First-principles data

Task: estimate the B3LYP-D4/C-PCM result for the second transition state in the aqueous cleavage of the Al-O bond of Al(OH)2(H2O)-OAl(OH)2(H2O) (a cluster model of Al2O3) by oxalic acid (3 further explicit waters, etchant at 1 mol/L, a path on which the metal first binds the new group; at this point: Al-O forms).
Answer: length of the Al–O bond to the leaving group 1.788 Å, imag. freq. (abs. value) 46 cm⁻¹, incipient Al–O bond length 3.016 Å and ∠(incoming group···central atom–leaving group) 61 degrees